First-principles data

When a Cd antisite on the Na site in monoclinic Na₃Cd₂AsO₆ (C2/m, monoclinic) (crystallographic site 2a located at 0, 0, 0) is calculated with hybrid DFT (HSE06) (remark: further charges may be stable), the donor level (0/+) above Ev is 2.94 eV and the donor level (0/+) below Ec is 0.03 eV.
When a monoclinic (H₃O)Al(H₅O₂)F₅·2H₂O(010) slab (Pc, monoclinic) (AlF₄-terminated, with 6 H beneath, from the bulk band edges) is calculated with r2SCAN+rVV10, the valence band maximum below the vacuum level is 8.81 eV.
We ran r2SCAN+rVV10 on orthorhombic TaNi₂Te₂ (Pnma, orthorhombic) and found that its area-normalized exfoliation energy is 23.1 meV Å⁻², its E_exfol/atom is 53 meV/atom, its N(EF) of the monolayer is 0.42 per eV per atom, its Φ_monolayer is 4.47 eV and its layer height h from lowest to highest nucleus is 5.45 angstrom.
We ran r2SCAN+rVV10 on orthorhombic zirconium pentatelluride (ZrTe₅) (Cmcm, orthorhombic) and found that its formation energy per atom is -0.57 eV/atom.
When a Pr dopant on a La site in orthorhombic TlLaGeSe₄ (Pbca, orthorhombic) (optimal growth conditions for forming the defect) is calculated with r2SCAN+rVV10 with HSE06 band edges (remark: Its formation energy is below zero at every Fermi level, so either the crystal takes up this defect in bulk, or a competing phase that would limit it isn't listed), the defect formation energy E^f for a mid-gap Fermi level is -0.16 eV.
When a N vacancy in B1 aluminum nitride is calculated with r2SCAN with HSE06 band edges, the transition level (2-/0) above Ev is 5.14 eV and the transition level (2-/0) below Ec is 0.91 eV.
We ran hybrid DFT (HSE06) on Ga on Ge's site next to Si on Ge's site in diamond-cubic Ge (Fd-3m) (remark: shallow levels aren't counted) and found that its most favorable charge state for all EF from VBM to CBM is -1 e.
When a monoclinic Co₃AsO₈(201̄) slab (C2/m, monoclinic) (terminated by half a plane of Co, with 4 O beneath) is calculated with r2SCAN+U, the unoccupied surface-state position below the conduction band edge is 0.97 eV and the mean of the two principal surface stresses (tension positive) is 0.0 N/m.
We ran r2SCAN+rVV10 with HSE06 band edges on a Mg interstitial in trigonal BaMg₂Bi₂ (P3̄m1, trigonal) (remark: further charges may be stable) and found that its double donor level (+/2+) above Ev is 0.70 eV, its double donor level (+/2+) below Ec is 0.42 eV, its donor level (0/+) above Ev is 0.96 eV and its donor level (0/+) below Ec is 0.17 eV.
We ran DFT (r2SCAN) on a fergusonite lutetium tantalate(110) slab (C2/c, monoclinic) (LuO-terminated, with O beneath) and found that its change in distance of the outermost Lu atoms from the slab midplane on relaxation is -0.32 angstrom and its change in distance of the outermost O atoms from the slab midplane on relaxation is 0.15 angstrom.
When a rhombohedral Ba₂Ta₁₅O₃₂(0001) slab (R3̄, rhombohedral) (terminated by half a plane of Ta, with Ba beneath) is calculated with DFT (r2SCAN), the WF is 4.35 eV.
We ran DFT (r2SCAN) on a Ti₂CS MAX phase(0001) slab (terminated by half a plane of S, with Ti beneath) and found that its change in distance of the outermost S atoms from the slab midplane on relaxation is -0.05 angstrom.